Calculated properties

Calculations on the 180° polarization domain wall on the (100) plane of orthorhombic Hf0.5Zr0.5O2 (space group No. 29, Pca2_1) (with the tetragonal pattern kept and the polar layers in register, cations ordered in planes that alternate along c) with r²SCAN (remark: not checked against measurements) yield a domain wall energy density of 225.3 mJ/m², a domain-wall propagation barrier for one step of the whole wall, O crossing the cation plane of 928.8 mJ/m² and a wall polarization change ΔP, with oxygen crossing the cation layer of 137.3 μC/cm2.
Calculations on the manganese interstitial in β-trisilicon tetranitride with HSE06 (remark: a lower state may be missing; less sure for a partly filled d or f shell; the host's gap may be too narrow; this method missed its lab check) yield a transition level ε(+/2+) measured from the VBM of 2.80 eV, a transition level ε(+/2+) measured down from the CBM of 2.97 eV, a transition level ε(0/+) measured from the VBM of 4.61 eV, a transition level ε(0/+) measured down from the CBM of 1.15 eV, a transition level ε(2-/0) measured from the VBM of 5.01 eV and a transition level ε(2-/0) measured down from the CBM of 0.76 eV.